DFT results

[LDA (VWN)] hcp Al [P63/mmc], +1.6% uniaxial strain along [0001]: DOS near EF (about ±0.2 eV) = 0.408 states/eV per atom, mean Fermi speed = 15.21 10⁵ m/s